r2SCAN meta-GGA run on Al3Au7La2 in P2/m, #10 finished: elastic tensor component C44 = 37.2 GPa, elastic tensor component C55 = 39.9 GPa, elastic tensor component C66 = 42.8 GPa, elastic tensor component C15 = -0.7 GPa, elastic tensor component C25 = -4.1 GPa, elastic tensor component C35 = 4.6 GPa
r2SCAN meta-GGA run on manganese metal in Cmcm, #63 finished: elastic tensor component C11 = 117 GPa, elastic tensor component C12 = 67.2 GPa, elastic tensor component C13 = 7.4 GPa, elastic tensor component C22 = 147 GPa, elastic tensor component C23 = 26.1 GPa, elastic tensor component C33 = 187 GPa
r2SCAN meta-GGA run on MgAg2Zn10 in Fmmm finished: elastic tensor component C11 = 119 GPa, elastic tensor component C12 = 60.0 GPa, elastic tensor component C13 = 65.4 GPa, elastic tensor component C22 = 135 GPa, elastic tensor component C23 = 88.7 GPa, elastic tensor component C33 = 99.5 GPa
r2SCAN+rVV10 run on Y6BiSb3Se2 in C2/m finished: elastic tensor component C11 = 160 GPa, elastic tensor component C12 = 22.6 GPa, elastic tensor component C13 = 26.0 GPa, elastic tensor component C22 = 123 GPa, elastic tensor component C23 = 62.4 GPa, elastic tensor component C33 = 120 GPa
r2SCAN meta-GGA run on V2Ir3Zn in P4/mmm finished: elastic tensor component C11 = 485 GPa, elastic tensor component C12 = 109 GPa, elastic tensor component C13 = 192 GPa, elastic tensor component C33 = 342 GPa, elastic tensor component C44 = 140 GPa, elastic tensor component C66 = 94.3 GPa
r2SCAN+rVV10 run on Bi4Sb3Te in Pm, #6 finished: elastic tensor component C44 = 25.8 GPa, elastic tensor component C55 = 28.8 GPa, elastic tensor component C66 = 15.6 GPa, elastic tensor component C15 = -17.7 GPa, elastic tensor component C25 = 21.0 GPa, elastic tensor component C35 = -0.4 GPa
r2SCAN meta-GGA run on BiPd5 in Cmmm, #65 finished: elastic tensor component C44 = 66.1 GPa, elastic tensor component C55 = 40.2 GPa, elastic tensor component C66 = 56.2 GPa
r2SCAN meta-GGA run on Al2Mg3Y2 in Cmmm, #65 (remark: elastically unstable) finished: elastic tensor component C44 = -17.6 GPa, elastic tensor component C55 = 54.4 GPa, elastic tensor component C66 = 32.4 GPa
r2SCAN meta-GGA run on PdY6As2Se3 in C2/m, #12 finished: elastic tensor component C46 = -9.1 GPa
r2SCAN+rVV10 run on La3GeS2 in P-3m1, #164 finished: elastic tensor component C11 = 126 GPa, elastic tensor component C12 = 40.5 GPa, elastic tensor component C13 = 53.7 GPa, elastic tensor component C33 = 98.2 GPa, elastic tensor component C44 = 57.7 GPa, elastic tensor component C14 = 20.4 GPa
r2SCAN meta-GGA run on Al7Ga4La3 in C2/m, #12 finished: elastic tensor component C46 = -3.0 GPa
r2SCAN meta-GGA run on Ga4Zn2Mg3 in C2/m, #12 finished: elastic tensor component C46 = -6.5 GPa